DFT results

| crystal | space group | case | method | electronic density of states near the Fermi level (within about 0.2 eV) [states/eV per atom] |
|---|---|---|---|---|
| PbPt5 | Cmmm, orthorhombic | on the lattice of Pt5Ga | DFT (r2SCAN) | 0.799 |